TiCu2Al/β-Ga2O3 (001) contact by r²SCAN with HSE06 band edges (remark: this method failed its lab check) → electron injection barrier -0.09 eV, hole injection barrier 4.28 eV